Computed values

Ni2Au2In3Sn3 [P3m1] by MACE-MPA-0 (machine-learned potential) => E_form -0.18 eV atom⁻¹